At the r2SCANh level, Ga2VO4 in Imma shows a volume per atom of 10 A^3/atom. According to r2SCANh, rhombohedral GaCdSbTe in R3m has a calculated band-gap energy of 0.7 eV. According to GGA-PBEsol, orthorhombic Ti2HfN4 in Cmcm has a volume per atom of 10 A^3/atom. According to RPBE, the (11-21) surface of TaGe2 in P6222 has an O adsorption energy (RPBE) of -1.033 eV. At the r2SCAN, from the Fermi surface level, orthorhombic Ga5Co6Fe in Cmmm shows a mean plasma frequency of 3.75 eV. According to LDA, hexagonal Sn3NiHf5(11-22) in P63/mcm (no spin) has an E_vac − E_F of 4.2 eV. At the r2SCAN+rVV10 level, tetragonal Co5Fe4 in I4/mmm shows a largest site-resolved magnetic moment of 3.06 μB, a saturation magnetisation μ_0M_s of 2.40 T, a magnitude of the spin polarisation P at the Fermi energy of 22 % and an energy change from FM to the most stable non-FM ordering of 71 meV per magnetic atom. At the r2SCAN+rVV10 level, monoclinic In3AgNa2 in Cm shows a G-modulus of 13 GPa and an elastic modulus (E) of 33 GPa. According to r²SCAN, monoclinic PdLu2O4 in P21/c has a density of 9.33 g cm⁻³, a decomposition energy ΔE_d (compound minus competing phases) of 54 meV/atom and a crystal binding energy relative to isolated atoms of 6.28 eV/atom. According to r2SCAN+rVV10, orthorhombic ZnK2S2 in Ibam has a bulk modulus K of 31 GPa. According to r²SCAN, rhombohedral ordered Mg0.8Hg0.2S in R3m has an electron effective mass for density of states calculations of 0.31 m_e, a hole density-of-states effective mass of 2.37 m_e, a minimum interband spacing to the next-higher band over near-edge electron states of 1.50 eV, an effective electron mass m_n* in the direction of lowest mass of 0.23 m_e, a heaviest principal electron mass of 0.73 m_e and a splitting between the spin-up and spin-down conduction band minima of 0.00 eV. At the r²SCAN level, tetragonal Ru2CaP2 in I4/mmm shows a bulk modulus K of 104 GPa. At the RPBE level, the (001) surface of stannite Cu2HgGeS4 in I-42m (remark: relaxed again to a volume 9% larger than its try's) shows a ΔE_ads(OH) at the RPBE level of 1.41 eV, a ΔE_ads(OOH) at the RPBE level of 4.43 eV and an E_ads(OH) − E_ads(OOH) (RPBE) of -3.022 eV. According to r2SCAN+rVV10, MgBeSi2P4 in I-42m (elements: metals) has an E_form of the lowest-energy stoichiometric antisite pair of 0.31 eV. At the r²SCAN level, tetragonal CuSr2Si2O7 in P-421m shows a G-modulus of 44 GPa and an elastic modulus (E) of 114 GPa. At the r²SCAN level, hexagonal GaTa2N in P63/mmc shows a calculated band-gap energy of 0.0 eV.